gaseous NiCl2(thf), name: dichloro(tetrahydrofuran)nickel
functional: G0W0@ωB97X-D3(BJ)//ωB97X-D3(BJ)
remark: not checked against measurements
vertical ionization energy from occupied level 37 (counted from the HOMO, degenerate levels as one): 23.7 eV
vertical ionization energy from occupied level 38 (counted from the HOMO, degenerate levels as one): 23.8 eV
vertical ionization energy from occupied level 39 (counted from the HOMO, degenerate levels as one): 24.0 eV
vertical ionization energy from occupied level 40 (counted from the HOMO, degenerate levels as one): 24.6 eV
vertical ionization energy from occupied level 41 (counted from the HOMO, degenerate levels as one): 24.8 eV
vertical ionization energy from occupied level 42 (counted from the HOMO, degenerate levels as one): 26.0 eV